First-principles data

Formula; System; Functional; Width 2ξ of the hyperbolic-tangent domain wall profile [Å]
the 180° domain wall on (10-10) in R3c LiTaO3; the X wall, at -1% biaxial strain across the polar axis; GGA-PBEsol; 2.0